First-principles data

gaseous W(CH3)F5
functional: ωB97X-D3(BJ)
dipole moment: 1.99 D

gaseous GaH3, name: gallium trihydride
functional: ωB97X-D3(BJ)
harmonic wavenumber (mode 1 of 6 in ascending order): 736 cm-1
harmonic wavenumber (mode 2 of 6 in ascending order): 777 cm-1
harmonic wavenumber (mode 3 of 6 in ascending order): 777 cm-1
harmonic wavenumber (mode 4 of 6 in ascending order): 2005 cm-1
harmonic wavenumber (mode 5 of 6 in ascending order): 2005 cm-1
harmonic wavenumber (mode 6 of 6 in ascending order): 2015 cm-1